AlAs/InxGa1−xP (x = 0.6875) interface on GaAs(001) by HSE06 + SOC -> band offset CBM(In0.6875Ga0.3125P) − CBM(AlAs) -0.158 eV, band offset VBM(AlAs) − VBM(In0.6875Ga0.3125P) -0.143 eV, calculated band gap Eg of AlAs 1.971 eV, calculated band gap Eg of In0.6875Ga0.3125P 1.670 eV
amorphous Ca2Y2O5 on 4H-SiC by r2SCAN with hybrid band edges (remark: a learned potential made the glass) -> valence-band offset ΔEv (barrier for holes) 2.328 eV
Ni(111)/Si3N4(0001) (β-silicon nitride structure) interface by r2SCAN+rVV10 with HSE06 band edges -> electron Schottky barrier 3.93 eV
LiNbO3(11-20) on Ni(100) by r2SCAN+rVV10 (remark: it rests on a soft mode; an idealized interface; this method failed its lab check) -> static (relaxed-ion) inverse interfacial capacitance -0.1 m²/F, relaxed-ion interfacial contribution to the equivalent oxide thickness 0.0 Å
V3S(100) on InAs(110) by r2SCAN+rVV10 -> smallest cross-interface atomic separation 2.44 Å, interface dipole barrier -0.85 eV
I-42d AgInS2(110) on P-4m2 AlInP2(112) [zincblende (110)], fit 2 by r2SCAN+rVV10 with HSE06 band edges (remark: not checked against measurements) -> band offset VBM(AgInS2) − VBM(AlInP2) -0.29 eV, band offset CBM(AgInS2) − CBM(AlInP2) -1.03 eV
3C-SiC(110) with a Ca overlayer by r2SCAN with HSE06 band edges (remark: this method failed its lab check) -> electron Schottky barrier 0.62 eV, hole Schottky barrier 1.60 eV
Y(0001)/TiSi2(001) (C54 structure) interface by r2SCAN+rVV10 -> interfacial separation 2.00 Å
PtS(101) on PbSe(100) by r2SCAN+rVV10 -> work of interfacial separation 0.75 J/m², smallest cross-interface atomic separation 2.52 Å, interface dipole barrier 0.93 eV
F-43m AlAs(110) on I-42d ZnSiAs2(110), fit 2 by r2SCAN+rVV10 -> work of separation (WoS) 1.84 J/m², min. cross-interface atomic distance 2.38 Å, interface dipole potential step -0.14 eV
Mg3Nb6O11(0001) on AlN(10-10) by r2SCAN+rVV10 -> work of interfacial separation 2.53 J/m², smallest cross-interface atomic separation 1.86 Å, interface dipole barrier -1.65 eV
Ru(0001)/MgF2(100) (rutile type) interface by r2SCAN+rVV10 with HSE06 band edges -> electron Schottky barrier 3.23 eV